Formula  Case  Theory  Remark  Difference in gas-referenced transition-state energy between the covered and clean surfaces (covered − clean) [eV]
dissociation of adsorbed Ru(CH2CHCHCH2) into adsorbed Ru(CH2CHCHCH) and H on O-precovered Ru(0001) (11.8 O atoms per nm²)  slab cell with a surface area of 1.02 nm²  r²SCAN+rVV10//rev-vdW-DF2  the same calculation in rev-vdW-DF2 missed its lab check on clean surfaces' barriers; the barrier may be too high, as the path starts above the reactants' lowest state; it binds differently on the clean surface  1.81
the reaction HCOOH* → CHOH* + O* on Mo(110) precovered with 8.9 Cl per nm²  1.12 nm² cell  rev-vdW-DF2  this method missed its lab check on clean surfaces' barriers; the layer rearranges into a higher form than its reference, and a lower one may exist; it binds differently on the clean surface  1.57